Calculated properties

r2SCAN + spin-orbit coupling gives Y$_2$MgCo$_2$ in Immm a m$_{orb}$(Co) for M ∥ [1 −0.46 0] of 0.065 μ_B and a m$_{orb}$(Co) for M ∥ [0.82 1 0] of 0.069 μ_B.
r2SCAN + spin-orbit coupling gives VNiRh$_2$ in P4/mmm an orbital magnetic moment of rhodium with spins along c of 0.021 μ_B, a local orbital moment on Ni for spin quantisation along the a axis of 0.033 μ_B and a local orbital moment on Rh for spin quantisation along the a axis of 0.023 μ_B.
r2SCAN + spin-orbit coupling predicts that C$_{16}$H$_{20}$Br$_6$N$_6$O$_2$Re in P$\bar{1}$ has a m$_{orb}$(Re) for M ∥ [1 −0.25 0.21] of -0.056 μ_B and a m$_{orb}$(Re) for M ∥ [−0.56 −0.15 1] of -0.058 μ_B.
r2SCAN + spin-orbit coupling gives Ir$_2$MnGa in Fm$\bar{3}$m an Ir orbital magnetic moment (spin quantization axis along [1 1 $\bar{1}$]) of -0.019 μ_B, a Mn orbital magnetic moment (spin quantization axis along [1 1 $\bar{1}$]) of 0.061 μ_B, an Ir orbital magnetic moment (spin quantization axis along [1 $\bar{1}$ 0]) of 0.005 μ_B and a Mn orbital magnetic moment (spin quantization axis along [1 $\bar{1}$ 0]) of 0.061 μ_B.
r2SCAN + spin-orbit coupling gives Mo$_3$Fe in Cmmm a local orbital moment on Fe for spin quantisation along the a axis of 0.072 μ_B.
r2SCAN + spin-orbit coupling gives GdYCu2O2Te2 in P4mm an orbital magnetic moment of gadolinium with spins along c of 0.021 μ_B and a local orbital moment on Gd for spin quantisation along the a axis of 0.019 μ_B.
r2SCAN + spin-orbit coupling gives MnAl$_2$Si in P6$_3$/mmc a Mn orbital magnetic moment (spin quantization axis along [120]) of 0.006 μ_B and a local orbital moment on Mn for spin quantisation along the a axis of 0.007 μ_B.
r2SCAN + spin-orbit coupling gives CoPd in R-3m a local orbital moment on Pd for spin quantisation along the a axis of 0.029 μ_B.
r2SCAN + spin-orbit coupling predicts that FeNi2Ir3 in C2/m has a m$_{orb}$(Fe) for M ∥ [−0.23 0 1] of 0.081 μ_B, a m$_{orb}$(Ni) for M ∥ [−0.23 0 1] of 0.040 μ_B and an orbital magnetic moment of nickel with spins along the b axis of 0.007 μ_B.
r2SCAN + spin-orbit coupling predicts that VFeRuGe in F$\bar{4}$3m has an orbital magnetic moment of iron with spins along c of 0.037 μ_B, an orbital magnetic moment of ruthenium with spins along c of 0.006 μ_B and a local orbital moment on Fe for spin quantisation along the a axis of 0.037 μ_B.
r2SCAN + spin-orbit coupling predicts that Sc$_2$Ru$_3$Ga in R$\bar{3}$m has an orbital magnetic moment of ruthenium with spins along c of 0.042 μ_B, a local orbital moment on Sc for spin quantisation along the a axis of -0.008 μ_B, a local orbital moment on Ru for spin quantisation along the a axis of 0.045 μ_B and a local orbital moment on Ga for spin quantisation along the a axis of -0.003 μ_B.
r2SCAN + spin-orbit coupling gives Ti$_2$MnCoPt$_2$Ga$_2$ in P$\bar{4}$m2 an orbital magnetic moment of titanium with spins along c of 0.008 μ_B, an orbital magnetic moment of manganese with spins along c of 0.041 μ_B, an orbital magnetic moment of cobalt with spins along c of 0.037 μ_B, a local orbital moment on Ti for spin quantisation along the a axis of 0.014 μ_B, a local orbital moment on Mn for spin quantisation along the a axis of 0.033 μ_B and a local orbital moment on Co for spin quantisation along the a axis of 0.040 μ_B.
r2SCAN + spin-orbit coupling predicts that CsRbMnCl$_4$ in P2$_1$/m has a Mn orbital magnetic moment (spin quantization axis along [403]) of 0.005 μ_B and an orbital magnetic moment of manganese with spins along the b axis of 0.005 μ_B.
r2SCAN + spin-orbit coupling gives Ni4IrCu4 in I4/mmm an orbital magnetic moment of iridium with spins along c of 0.210 μ_B, a local orbital moment on Ni for spin quantisation along the a axis of 0.032 μ_B and a local orbital moment on Ir for spin quantisation along the a axis of 0.142 μ_B.
r2SCAN + spin-orbit coupling predicts that Fe2RuSi in P4mm has an orbital magnetic moment of ruthenium with spins along c of 0.008 μ_B and a local orbital moment on Ru for spin quantisation along the a axis of 0.010 μ_B.
r2SCAN + spin-orbit coupling gives TaFe$_5$Pt$_6$ in Cmmm a local orbital moment on Ta for spin quantisation along the a axis of -0.044 μ_B.
r2SCAN + spin-orbit coupling predicts that serrabrancaite (MnPO$_4$·H$_2$O) has a m$_{orb}$(Mn) for M ∥ [1 0 0.93] of -0.019 μ_B and an orbital magnetic moment of manganese with spins along the b axis of -0.009 μ_B.
r2SCAN + spin-orbit coupling predicts that Y$_2$CoIr$_4$Si$_3$ in P$\bar{4}$m2 has an orbital magnetic moment of yttrium with spins along c of -0.021 μ_B and a local orbital moment on Y for spin quantisation along the a axis of -0.005 μ_B.
r2SCAN + spin-orbit coupling gives ScCo2 in P63/mmc an orbital magnetic moment of scandium with spins along c of -0.016 μ_B and a local orbital moment on Sc for spin quantisation along the a axis of -0.016 μ_B.
r2SCAN + spin-orbit coupling gives CrMn$_2$SnN in P4/mmm an orbital magnetic moment of chromium with spins along c of 0.003 μ_B, an orbital magnetic moment of manganese with spins along c of 0.006 μ_B, a local orbital moment on Cr for spin quantisation along the a axis of -0.015 μ_B and a local orbital moment on Mn for spin quantisation along the a axis of 0.017 μ_B.
r2SCAN + spin-orbit coupling predicts that Y$_5$FeAg$_2$ in Pbam has an orbital magnetic moment of iron with spins along c of 0.042 μ_B and a local orbital moment on Fe for spin quantisation along the a axis of 0.038 μ_B.
r2SCAN + spin-orbit coupling predicts that Ni$_2$Pt in I4$_1$/amd has an orbital magnetic moment of platinum with spins along c of 0.113 μ_B and a Pt orbital magnetic moment (spin quantization axis along [110]) of 0.106 μ_B.
r2SCAN + spin-orbit coupling gives Nb$_2$Cr$_2$C$_3$ in C2/m a m$_{orb}$(Cr) for M ∥ [0.18 0 1] of 0.005 μ_B, an orbital magnetic moment of niobium with spins along the b axis of 0.004 μ_B and an orbital magnetic moment of chromium with spins along the b axis of 0.002 μ_B.
r2SCAN + spin-orbit coupling predicts that FrLuMnSe$_3$ in Cmcm has a m$_{orb}$(Mn) for M ∥ [0.05 1 0] of 0.022 μ_B and a Mn orbital magnetic moment (spin quantization axis along [1 0 0]) of 0.020 μ_B.